First-principles data

BEEF-vdW run on rhombohedral K4PtP2 (space group R-3m) finished: density of states within about 0.4 eV of the Fermi energy = 0.662 states/eV per atom
vdW-DF-cx run on cubic ScNi2 (space group Fd-3m) finished: density of states within about 0.4 eV of the Fermi energy = 0.788 states/eV per atom
DFT-HSE06 run on cubic Yb3InC (space group Pm-3m), Sn_In, 1 in 8 finished: density of states within about 0.4 eV of the Fermi energy = 1.220 states/eV per atom
SOGGA run on hexagonal RhCo7 (space group P-6m2), Ni_Co (site 2 of 3), 1 in 21 finished: density of states within about 0.4 eV of the Fermi energy = 1.086 states/eV per atom, spin polarization near the Fermi level = -32.48 %, total spin moment per cell = 35.06 μB, largest local spin magnetic moment μ_spin = 1.712 μB
HSE12s run on 1T-PtSe2, Pb_Pt, 1 in 9 finished: density of states within about 0.4 eV of the Fermi energy = 0.050 states/eV per atom
AM05 run on SrMg2InSn (space group I4mm) finished: density of states within about 0.4 eV of the Fermi energy = 0.291 states/eV per atom
SOGGA11 run on tetragonal BaSr3Au8Al4Sn4 (space group I4mm) (remark: doubtful) finished: density of states within about 0.4 eV of the Fermi energy = 0.424 states/eV per atom
DFT-r2SCAN run on TaTiCo6 (space group Pmm2) (remark: doubtful) finished: density of states within about 0.4 eV of the Fermi energy = 0.781 states/eV per atom, spin polarization near the Fermi level = -47.41 %, largest local spin magnetic moment μ_spin = 1.612 μB
AM05 run on epsilon-Ni3N, P_N, 25% P finished: density of states within about 0.4 eV of the Fermi energy = 0.692 states/eV per atom
HSEsol run on orthorhombic TaNbW6 (space group Cmmm), V_W (q = 0) (site 1 of 3), 32-atom cell finished: density of states within about 0.4 eV of the Fermi energy = 0.419 states/eV per atom
r2SCAN+SOC run on hexagonal Sc4CuC2Sb (space group P-6m2), Ga_Sb, 1 in 4 finished: density of states within about 0.4 eV of the Fermi energy = 0.466 states/eV per atom
DFT-r2SCAN run on monoclinic Pd5Te (space group C2/m) finished: density of states within about 0.4 eV of the Fermi energy = 0.558 states/eV per atom
BEEF-vdW run on ScPdCu (space group Cmcm) finished: density of states within about 0.4 eV of the Fermi energy = 0.653 states/eV per atom
DFT-HSE06 run on monoclinic ZrTiSe4 (space group P2/m), Pt_Ti, 1 in 4 finished: density of states within about 0.4 eV of the Fermi energy = 0.040 states/eV per atom
optB86b-vdW run on orthorhombic Ti3Rh2NiGaAl2 (space group Amm2) (remark: doubtful: the average over energy may be far from the value at the Fermi level itself, and can even change the other way) finished: density of states within about 0.4 eV of the Fermi energy = 0.575 states/eV per atom
DFT-r2SCAN run on monoclinic ZrTaSn2S8 (space group P2/m), Zr_Sn (q = 0) (site 1 of 2), 24-atom cell finished: density of states within about 0.4 eV of the Fermi energy = 0.274 states/eV per atom
AM05 run on YScSb2 (space group R-3m) finished: density of states within about 0.4 eV of the Fermi energy = 0.194 states/eV per atom
DFT-HSE06 run on Ba6Ga5N (space group R-3c), neutral N-on-Ga antisite (4-fold site), 24-atom cell finished: density of states within about 0.4 eV of the Fermi energy = 0.480 states/eV per atom
optB86b-vdW run on tetragonal Mg5RhAg (space group P4/mmm), Pd_Rh, 1 in 4 finished: density of states within about 0.4 eV of the Fermi energy = 0.416 states/eV per atom
DFT (LDA) run on ZrPd2Sb (space group P63/mmc), As substituting for Sb, 1 in 8 finished: density of states within about 0.4 eV of the Fermi energy = 0.568 states/eV per atom
DFT-PBEsol run on ZrBi (space group P213), (001) surface, 5.8 Å film finished: density of states within about 0.4 eV of the Fermi energy = 0.664 states/eV per atom
DFT-HSE06 run on fluorite-type PtIn2 finished: density of states within about 0.4 eV of the Fermi energy = 0.332 states/eV per atom
r2SCAN-L run on Fe7Co5Pd2 (space group P4/mmm) finished: density of states within about 0.4 eV of the Fermi energy = 0.697 states/eV per atom, spin polarization near the Fermi level = -63.05 %, largest local spin magnetic moment μ_spin = 2.928 μB
r2SCAN+rVV10 run on orthorhombic Sr2RuCo3Ge4 (space group C222), Au_Co (site 2 of 3), 1 in 9 finished: density of states within about 0.4 eV of the Fermi energy = 0.519 states/eV per atom, spin polarization near the Fermi level = -1.24 %, total spin moment per cell = 3.373 μB, largest local spin magnetic moment μ_spin = 1.228 μB
r2SCAN+SOC run on hexagonal Zr2Si (space group P-62m) finished: density of states within about 0.4 eV of the Fermi energy = 0.687 states/eV per atom
DFT-r2SCAN run on monoclinic Ba2Ti6O13 (space group C2/m), Rb_Ba, 1 in 4 finished: density of states within about 0.4 eV of the Fermi energy = 0.306 states/eV per atom
DFT-PBEsol run on hexagonal Nb4AlC2P (space group P-6m2), Al_Nb (q = 0) (site 1 of 2), 32-atom cell finished: density of states within about 0.4 eV of the Fermi energy = 0.381 states/eV per atom
DFT-PBEsol run on hexagonal Ti4GeN3 (space group P6_3/mmc) finished: density of states within about 0.4 eV of the Fermi energy = 0.452 states/eV per atom
r2SCAN+rVV10 run on Ti4C3S (space group P63/mmc), F substituting for C (site 2 of 2), 16.7% F finished: density of states within about 0.4 eV of the Fermi energy = 0.414 states/eV per atom
DFT-HSE06 run on AlB2-type TiB2 (space group P6/mmm), Ru_Ti, 1 in 8 finished: density of states within about 0.4 eV of the Fermi energy = 0.202 states/eV per atom
GAM run on SrRh2SiGe (space group I4mm), Pb substituting for Ge, 1 in 5 finished: density of states within about 0.4 eV of the Fermi energy = 0.400 states/eV per atom
DFT-HSE06 run on Co4Pt5Ni (space group P4/mmm) finished: density of states within about 0.4 eV of the Fermi energy = 0.415 states/eV per atom, spin polarization near the Fermi level = -46.68 %, largest local spin magnetic moment μ_spin = 2.397 μB